Computed values

We ran r²SCAN+rVV10 on a Cl atom (bonded to W) of intact adsorbed WCl5 on pristine iridium (111) substrate (surface coverage 0.98 nm⁻²) and found that its bond length Cl-W is 2.32 Å and its height above the adsorbate-free surface's top heavy atom is 4.5 Å.